First-principles data

substitutional Pt on the Si site with added H near the SiO<sub>2</sub>/Si(001) interface, distance from interface 1 into the Si: 3.6 Å
functional: DFT (r2SCAN)
remark: one site in one model; not checked against measurements
binding energy (positive = bound) relative to interstitial H located 7.1 Å into the Si, with the Fermi level at the Si valence band maximum: 1.07 eV
binding energy relative to interstitial H at a depth of 7.1 Å in the Si (positive if bound) with the Fermi level at Si midgap: 1.39 eV
energy cost of moving the bound H to an interstitial site 7.1 Å into the Si when the Fermi level lies at the Si conduction band minimum (CBM): 1.61 eV

Nb<sub>4</sub>N<sub>3</sub> [I4/mmm], diffusion of interstitial Ag
functional: RPBE on r2SCAN geometries
remark: not checked against measurements
barrier to migration parallel to the (001) plane: 3.08 eV
upper limit on the migration energy for diffusion in all three dimensions: 3.76 eV
transition-state solution energy of Ag, highest saddle, vs. elemental bulk Ag: 8.86 eV

gas-phase dissociative ionization e⁻ + Sc(allyl)3 → Sc(allyl)2⁺ + allyl + 2 e⁻
functional: PBE0-D3(BJ)//ωB97X-D3(BJ)
remark: not checked against measurements
0 K thermochemical threshold energy: 8.12 eV

4H-SiC, Os<sub>Si</sub> defect, 4H polytype, charge -1, spin 1/2, on the hexagonal site of Si, about Cs symmetry, nucleus: Si with 4 C at 1.88 to 1.90 Å, 3.09 Å from the atom with the most spin, mean of 2 alike
functional: DD-PBE0 on HSE06 geometries
net spin within the atom's Voronoi cell: 0.012 electrons

Rh in place of one Ru atom in the top plane of the Al/Ru-terminated RuAl(110) surface
functional: RPBE on rescaled rev-vdW-DF2 geometries
remark: the same calculation in rev-vdW-DF2 missed its lab check on pure metals
substitution energy E<sub>sub</sub> (Rh on the Ru site, elemental solid reference states): -1.11 eV
energy of the impurity at this site relative to the same kind of site 4.2 Å deep (negative means more stable here): -0.13 eV

bare tetragonal SrTiO3(001), SrO-ended, ordered monolayer of the carboxylic acid C11H5F17O2 (R-COOH → RCOO* + H*, R = 1H,1H,2H,2H-perfluorodecyl, H* on a surface anion), surface density 1.65 molecules per nm², 1 in each cell
functional: rev-vdW-DF2
remark: not checked against measurements
reaction energy per molecule relative to the uncoated surface and gas-phase molecules (negative = favorable): -3.13 eV
monolayer formation energy per unit area from the uncoated surface and the gas (negative if favourable): -5.2 eV/nm²

non-crystalline In–Ga–Zn oxide with [In]:[Ga]:[Zn] = 4:1:1, In atom (with a share of the trapped electrons; neighbours O at 2.13, 2.17, 2.22, 2.32 and 2.41 Å; nearest metal In at 2.89 Å; 2.69 Å from the defect) at interstitial H (charge -1; as a hydroxyl; nearest metals In at 2.6 Å, In at 2.7 Å, In at 2.7 Å, In at 2.7 Å and In at 2.7 Å)
functional: DFT (r2SCAN)
remark: not checked against measurements; a learned potential made the glass; the structure isn't a minimum in HSE06; it may ionize in a larger cell; metals trap two of the electrons, and in HSE06 such forms are almost never as stable as charge +1; without the cell's charged background, about 0.2 eV higher per unit of positive charge; with the core hole its sign may differ
initial-state In 1s core-level binding energy shift relative to the In average in the defect-free film: 0.41 eV
initial-state contribution to the In 1s binding energy shift, referenced to the same atom with no defect present: 0.35 eV

amorphous In-Zn-O with In:Zn = 1:1, O atom (of a hydroxyl; neighbours Zn at 2.08 Å (which has 4 O), In at 2.25 Å (5 O), In at 2.39 Å (6 O); H at 1.002 Å; 1.0 Å from the defect) at interstitial H (charge -1; as a hydroxyl; nearest metals In at 2.6 Å, Zn at 2.6 Å, In at 2.6 Å, In at 2.9 Å and Zn at 2.9 Å)
functional: LAK ΔSCF on r2SCAN geometries
remark: a learned potential made the glass; metals trap two of the electrons, and in HSE06 such forms are almost never as stable as charge +1; includes a lasting rearrangement of the glass; without the cell's charged background, about 0.2 eV higher per unit of positive charge
O 1s core-level binding energy shift relative to the O average in the defect-free film: 1.24 eV

monoclinic HfO<sub>2</sub>(-111) hydroxylated to 2.3 bridged and 2.3 terminal OH groups/nm², Al atom (bonded to H and 2 C, and to 2 O of the surface) of intact adsorbed AlHMe2, at a coverage of 0.76/nm²
functional: PBEsol ΔSCF on r2SCAN+rVV10 geometries
remark: not checked against measurements; a bond of the surface opens
core-level Al 2p3/2 binding-energy shift (relative to Al bonded to H and 2 C in gaseous AlHMe2): -1.78 eV

aluminum-doped wurtzite ZnO (4.17% of the cation sites) with 2.08% compensating cation vacancies, zero stress, one Zn<sub>45</sub>Al<sub>2</sub>O<sub>48</sub> special quasirandom structure (SQS), single-domain
functional: DFT (r2SCAN)
remark: the same calculation in r2SCAN+rVV10 missed its lab check
piezoelectric modulus d<sub>33</sub>: 11.9 pm/V
piezoelectric modulus d<sub>31</sub>: -5.7 pm/V
piezoelectric modulus d<sub>15</sub>: -12.9 pm/V
d<sub>33,f</sub> with in-plane substrate clamping, along c: 6.17 pm/V

polar orthorhombic (Pca21) ZrO2 with Y on 12.5% of the cation sites and compensating vacancies on 3.12% of the O sites, (001) film at 0% biaxial strain, one quasi-random Zr28Y4O62 cell
functional: r2SCAN+rVV10
remark: a more distorted form of the stress-free polar phase is lower
effective coordination of Y atoms: 6.8
mean bond length around Y: 2.296 Å
effective coordination of Zr atoms: 6.5
mean bond length around Zr: 2.137 Å
effective coordination of O atoms: 3.3
mean bond length around O: 2.149 Å

anatase TiO<sub>2</sub> co-doped with 2 Y and 1 Mo on Ti sites per 16 formula units, lowest in energy of the arrangements tried, cell shape and volume relaxed, space group P1
functional: r2SCAN+rVV10
remark: not checked against measurements
smallest unit cell dimension: 3.781 Å
median of the lattice constants a, b and c: 3.837 Å
largest unit cell length: 10.020 Å
volume per f.u.: 36.35 Å3
largest displacement magnitude u<sub>max</sub> from ideal positions: 0.70 Å

non-crystalline In–Ga–Zn oxide with [In]:[Ga]:[Zn] = 2:1:1, O atom (bonded to 2 In, 1 Ga and 1 Zn; 3.50 Å from the defect) at interstitial H (charge -1; as H on metal; nearest metals In at 1.8 Å, In at 2.1 Å, In at 2.8 Å, Ga at 3.1 Å and In at 3.2 Å)
functional: DFT (r2SCAN)
remark: such values missed their lab check; a learned potential made the glass; usually not the lowest form at this charge
¹⁷O quadrupole coupling C_Q (eQV_zz/h): 1.69 MHz
electric field gradient asymmetry parameter: 0.81

amorphous InGa<sub>3</sub>Zn<sub>2</sub>O<sub>8</sub> capped with amorphous HfO<sub>2</sub>, O atom (bonded to 1 H at 0.97 Å and 2 Hf at 2.15 to 2.18 Å; bonded to the added H; 0.1 Å into the amorphous InGa3Zn2O8 from the interface) at an O vacancy with added 2 H (charge +4; 1.0 Å into the amorphous HfO2 from the interface) in a stack
functional: r2SCAN ΔSCF on HSE06 geometries
remark: atoms' shifts narrowly missed their lab check; one small model of the interface; includes a wider rearrangement of the stack; the passivant doesn't stay bonded at the defect
ΔE<sub>B</sub>(O 1s) referenced to the average line position inside the a-InGa<sub>3</sub>Zn<sub>2</sub>O<sub>8</sub> layer without the defect: 1.62 eV

bare anatase TiO2(101), surface Ti atom (bonded to 5 O, and to N of the adsorbate; 0.7 Å below the adsorbate-free surface's top heavy atom) beside intact adsorbed pyridine, coverage 0.86 per nm²
functional: HSE06 ΔSCF on r2SCAN+rVV10 geometries
remark: less sure for a transition metal in a compound
E<sub>B</sub>(Ti 2p3/2) − E<sub>B</sub>(substrate Ti 2p3/2): -0.04 eV

adsorbed H<sub>2</sub> on θ-CuAl<sub>2</sub>(101) with mixed Al/Cu termination
functional: rev-vdW-DF2
length of the H–H bond in the adsorbed state: 0.75 Å

surface obtained from bare rutile SnO<sub>2</sub>(110) by removing 3.1 O per nm² and incorporating 2 F for every O lost, removal of one surface atom as SnF4(g), 1.29 nm² surface cell
functional: HSE06//r2SCAN+rVV10
remark: not checked against measurements; an upper bound; sensitive to the slab's thickness
energy cost of removal at the easiest site found, with any ligands abstracted from the surface: 5.34 eV

H-Si(110) surface with each top Si atom singly terminated, etch step (*Si)SiF3 + HCl(g) → *SiH + SiClF3(g) (HCl breaking the last Si-Si back bond; once the site has reacted with 2 HF), 1.25 nm² surface cell
functional: HSE06-D3(BJ)//r2SCAN+rVV10
remark: its k-points omit Γ, so the gap may be too wide
calculated HOMO–LUMO gap of the thin slab before the step, including surface states: 2.50 eV
slab valence band maximum (VBM) including surface states, relative to vacuum, before reaction: -5.80 eV
slab conduction band minimum (CBM) including surface states, relative to vacuum, before reaction: -3.30 eV
calculated E<sub>g</sub> of the thin slab at the TS, surface states included: 2.06 eV

a-SiO<sub>2</sub> surface with 4.1 Si-CH<sub>3</sub> moieties per nm², one impact of a neutral 5 eV H atom, normal incidence, aimed 0.1 Å from the highest Si atom, on a line passing 1.28 Å from H 1.7 Å above the top and 1.40 Å from C 0.8 Å above the top, slab at 0 K
functional: r2SCAN molecular dynamics
remark: not checked against measurements; one trajectory, not a mean; a learned potential made the glass
outgoing kinetic energy of the scattered hydrogen projectile: 4.45 eV
reflected H energy as a percentage of its incident energy: 89.0 %
H reflection angle (from the surface normal): 43 degrees
deflection angle of the reflected H from its incoming direction: 137 degrees

elimination of one N(CH<sub>3</sub>)<sub>2</sub> ligand from surface-bound Mo((CH<sub>3</sub>)<sub>3</sub>CN)2(N(CH<sub>3</sub>)<sub>2</sub>)2, leaving Mo((CH<sub>3</sub>)<sub>3</sub>CN)2(N(CH<sub>3</sub>)<sub>2</sub>)* and N(CH<sub>3</sub>)<sub>2</sub>* on Mo(110) with a 14.3 Al/nm² precoverage, surface cell area 1.75 nm²
functional: RPBE//rev-vdW-DF2
TS energy vs. gas-phase reactant: 1.21 eV
ΔE<sub>a</sub>,app (covered − clean), with gas-phase reference states: 1.00 eV

O<sub>3</sub> adsorbed on germanium (100)-(2×1) with one SH and one H on every dimer, the SH groups lined up on the same side of the row, molecular adsorbate, areal density 0.78 nm⁻²
functional: rev-vdW-DF2//r2SCAN+rVV10
remark: not checked against measurements; at best metastable, as a reacted form is lower in r2SCAN+rVV10; a bond of the surface opens
E<sub>ads</sub> (negative for stable adsorption): -1.22 eV

a shorted capacitor of polar (Pca21) Hf0.5Zr0.5O2 (001) between W(110) electrodes, 8 cation planes thick, ordered alloy, bcc W strained to fit the film, abrupt single-domain model, polarization counted from cubic fluorite, with 1 O removed for each outermost cation at its top interface, at the bottom electrode
functional: PBEsol on r2SCAN+rVV10 geometries
remark: the same calculation in r2SCAN+rVV10 missed its lab check; includes any change in the interface's bonding
change in electron Schottky barrier height on polarization reversal (P away from minus toward the electrode): -0.64 eV

a single F adatom on bare TaC(100)
functional: r2SCAN+rVV10
closest Ta separation at the diffusion saddle point (lowest-barrier hop): 2.32 Å
z<sub>TS</sub> − z<sub>top</sub>(clean) for the lowest-barrier hop: 1.67 Å
q<sub>Bader</sub> at the saddle point of the easiest hop: -0.77 e
adatom spin moment magnitude (Hirshfeld) at the lowest-barrier hopping saddle point: 0.00 μ_B

surface-bound Si(CH<sub>3</sub>)<sub>3</sub>(N(C(CH<sub>3</sub>)(NCH<sub>3</sub>))(CH<sub>3</sub>)) on a (111)-oriented nickel substrate
functional: r2SCAN+rVV10//rev-vdW-DF2
remark: the same calculation in rev-vdW-DF2 missed its lab check
adsorption energy (negative values indicate binding): -1.87 eV
ΔE<sub>form</sub> (ref. CH<sub>4</sub>(g), NH<sub>3</sub>(g), SiH<sub>4</sub>(g), H<sub>2</sub>(g)): 3.71 eV